DFT results

| Compound | System | Theory | Remark | Fractional lattice constant change divided by dopant number density [Å³] | Theoretical change in E_g due only to the lattice strain from the dopants [eV] |
|---|---|---|---|---|---|
| Si3Ge:B (P-4m2, 4.17% of Si sites, [B] = 1.5×10²¹ cm⁻³) | ordered alloy, periodic array of neutral dopants, site beside 4 Si, at the undoped r2SCAN lattice, site symmetry -42m | DFT-r2SCAN | not checked against measurements; another form is close in energy, and other methods may prefer it | -6.03 | -0.065 |
| Hf-substituted In2O3 (Ia-3, 3.12% of In atoms replaced, dopant density 9.5×10²⁰ cm⁻³) | periodic array of neutral dopants, site beside 6 O, at the undoped r2SCAN lattice, site symmetry 2 | DFT-r2SCAN | not checked against measurements; another form is close in energy, and other methods may prefer it | 1.06 | -0.017 |
| 3.0×10²¹ cm⁻³ P-doped SiC (polytype 4H, P63mc, C-site dopant fraction 6.25%) | periodic array of neutral dopants, site beside 4 Si (hexagonal), at the undoped r2SCAN lattice, site symmetry 3m | DFT-r2SCAN | not checked against measurements; another form is close in energy, and other methods may prefer it | 4.14 | -0.009 |
| Y-doped In2O3 (Ia-3, 6.25% of In sites substituted, 1.9×10²¹ cm⁻³) | periodic array of neutral dopants, site beside 6 O, at the undoped r2SCAN lattice, site symmetry 2 | DFT-r2SCAN | not checked against measurements; another form is close in energy, and other methods may prefer it | 1.56 | -0.051 |